First-principles data

1. InSbO3 (space group R-3, #148), two-dimensional crystal, layer count 1: r²SCAN IP 5.78 eV